crystal, space group, case, functional, VBM depth below vacuum [eV], expt.
CdPbO2, "P21/m, No. 11", "(0 1 0)-oriented surface, 6.0-Å-thick slab", HSE06@PBE, 5.86, -
hexagonal GaP, -, "(11-20)-oriented surface, 7.8-Å-thick slab", DFT (PBEsol), 5.59, GaP (F-43m): ionisation energy = 5.86 eV
Ga4PAs3, "Cm, No. 8", "(0 1 0)-oriented surface, 4.0-Å-thick slab", DFT (PBE), 5.30, -
tetragonal BaO2, I4/mmm, "(001) surface, 16.9 Å film", DFT (PBEsol), 4.40, -